Calculated properties

We ran GGA-PBE on the (110) facet of Co$_{2}$PdNi [Pmmm, no. 47] (6.2 Å thick) and found that its density of states within about 0.2 eV of the Fermi level is 1.164 states/eV per atom, its spin polarisation near the Fermi level is -74.21 % and its largest spin moment on one atom is 1.867 μB.
We ran GGA-PBEsol on the (111) facet of fluorite-type cobalt disilicide [Fm$\bar{3}$m, no. 225] (6.1 Å thick) and found that its density of states within about 0.2 eV of the Fermi level is 0.547 states/eV per atom.
We ran DFT-LDA on the (110) facet of Si$_{3}$C [Imm2, no. 44] (9.7 Å thick) and found that its density of states within about 0.2 eV of the Fermi level is 0.161 states/eV per atom.
We ran WC on the (0001) surface of hcp Y [P63/mmc] (16.7 Å film) and found that its density of states within about 0.2 eV of the Fermi level is 2.227 states/eV per atom.